Simulation summary

| compound | symmetry | system | theory | remark | formation energy [eV] |
|---|---|---|---|---|---|
| Ru2CaO6 | P-31m | neutral Ca_Ru, 27-atom simulation cell, with respect to the elemental phases | PBEsol | doubtful: a missing or small moment may come from starting with too little spin, or none | -1.97 |
| Na3FeF6 | P21/c | neutral F vacancy (site 1 of 3), 40-atom cell, from the pure elements | HSE06 | doubtful: it includes the strain energy of another functional's geometry | 4.83 |
| LiF2H | P63/mmc | neutral H_i, 32-atom simulation cell, with respect to the elemental phases | r2SCAN | - | 3.09 |
| Cd4Hg3SeTe6 | P1 | neutral Te vacancy (site 3 of 6), 28-atom cell, from the pure elements | N12 | doubtful: it includes the strain energy of another functional's geometry | 1.56 |
| CaMn7O12 | Im-3 | neutral Mn vacancy (6-fold site), 40-atom cell, from the pure elements | PBEsol | not the ground state | 2.61 |
| Cu2Si | P-62m | neutral V_Cu (12-fold site), Si-rich limit, 27-atom supercell | LDA | doubtful: it includes the strain energy of another functional's geometry | 0.38 |
| BaSrHgSn | F-43m | neutral Hg vacancy, 32-atom cell, from the pure elements | r2SCAN | - | 0.68 |
| As5Te7I | P1 | neutral V_As (site 4 of 5), 26-atom simulation cell, with respect to the elemental phases | LDA | doubtful: it includes the strain energy of another functional's geometry | 1.92 |
| Ga8PAs7 | Pmm2 | neutral As_Ga (site 5 of 5), 32-atom simulation cell, with respect to the elemental phases | r2SCAN+D4 | doubtful: it includes the strain energy of another functional's geometry | 2.52 |
| IrCa2O4 | Cmmm | neutral V_Ca, 28-atom simulation cell, with respect to the elemental phases | SevenNet-0 (machine-learned potential) | - | 5.28 |
| GaIn5P2As4 | P3m1 | neutral V_In (site 5 of 5), 48-atom simulation cell, with respect to the elemental phases | r2SCAN | doubtful | 3.57 |
| Al8Cu3Ru | C222 | neutral V_Al (next to 11 Al and 4 Cu), 36-atom simulation cell, with respect to the elemental phases | SevenNet-0 (machine-learned potential) | doubtful: it relaxed to a cell whose proportions differ from the given one's by over 8% | 0.63 |
| In5AgLa | P4/mmm | neutral In_i, 28-atom simulation cell, with respect to the elemental phases | MACE-MPA-0 (machine-learned potential) | - | 0.54 |
| CuPd3Y4 | Pmm2 | neutral Pd_Cu, 32-atom simulation cell, with respect to the elemental phases | PET-MAD-S 1.6 (machine-learned potential) | - | -1.32 |
| Cd5B3O9Cl | Cm | neutral V_O (site 2 of 5), 36-atom simulation cell, with respect to the elemental phases | HSE06 | - | 4.81 |
| RuMo4Ti3N8 | Cm | neutral V_N (site 6 of 8), 32-atom simulation cell, with respect to the elemental phases | r2SCAN+D3(BJ)+SOC | doubtful: it includes the strain energy of another functional's geometry | 1.21 |